Computed values

compound, case, theory, remark, ground-state QTAIM charge of F [e], "net Bader charge of the core-ionized fluorine atom, core-hole charge included [e]", increase in the adsorbate's Bader electron population with the core hole (an overestimate of the charge transfer), max–min spread in initial-state F 1s chemical shifts among like atoms [eV]
aminated monoclinic HfO2(001) with 3.8 × 10¹⁴ cm⁻² bridging NH2 and 3.8 × 10¹⁴ cm⁻² bridging OH, "F atom (bonded to C; one of 6 alike) of intact adsorbed hexafluoroacetylacetone (enol), surface coverage 0.95 nm⁻²", r2SCAN on r2SCAN+rVV10 geometries, "the surface is metastable, as it has a lower form; at best metastable, as a reacted form is lower; a bond of the surface opens", -0.67, 0.07, 0.11, 0.37